Computed values

Formula	Space group	Case	Theory	Remark	Result	experiment
ZnTiNb2O8	P2	-	HSE	-	formation energy from the elements -2.65 eV per atom	-
SiC6P2H18Cl4	P21/c	-	DD-r²SCANH	-	calculated band gap 7.33 eV	-
Zr2ReIn	Fm-3m	slab: large	r²SCAN	-	E_ads(F) from r2SCAN -2.413 eV	-
Cu3ZnV4O14	P1	-	r²SCAN+U	-	formation energy of a surface O vacancy 2.56 eV	-
Ni2Cu3Ga8	R-3m	-	r²SCAN	-	density 7.61 g cm⁻³; signed distance to the hull of all other phases (positive above) 8 meV atom⁻¹; cohesive energy (E_coh) 3.58 eV per atom; total density of states (TDOS) at EF 0.22 per eV per atom	-
UIrGe	Pnma	-	r²SCAN+rVV10	-	density 14.82 g cm⁻³; signed distance to the hull of all other phases (positive above) -98 meV atom⁻¹; cohesive energy (E_coh) 6.61 eV per atom; total density of states (TDOS) at EF 0.48 per eV per atom	-
strontium zirconium selenide	Pnma	-	r²SCAN	-	ε_elec from r2SCAN 8.38	-
Ca3MoO6	P21/c	(11-2) surface	r²SCAN+rVV10	-	surface energy 1.24 J/m²	-
Zn4O(AsO4)2	P2_1/c	-	r²SCAN+rVV10	-	shear modulus G 41 GPa; elastic modulus 107 GPa	-
LaRh3	R-3m	-	r²SCAN	-	calculated band gap 0.00 eV	LaRh3 (phase not stated): band gap = 0 eV (a metal, no gap)
orthorhombic neodymium(III) sulfide	-	-	r²SCAN+rVV10	-	formation energy from the elements -2.43 eV per atom	formation enthalpy = -1125.5 kJ/mol (orthorhombic, 298 K)
CaHo2Te2Se2	P2/m	-	r²SCAN+rVV10	4f moments left out	magnetic moment per atom 0.00 Bohr magnetons per atom	-
Hf5Ge3	P6_3/mcm	(0001) face	r²SCAN	-	surface energy 1.92 J/m²	-
CaAsP2	P-1	-	HSE	-	calculated Eg^dir 0.39 eV; calculated band gap including spin-orbit coupling 0.39 eV	-
CdInAsS	R3m	(11-20) face	r²SCAN+rVV10	-	surface energy 0.60 J/m²	-
LiZnCl3	Cmc2_1	-	r²SCAN	-	density 2.64 g cm⁻³; signed distance to the hull of all other phases (positive above) 3 meV atom⁻¹; cohesive energy (E_coh) 3.04 eV per atom	-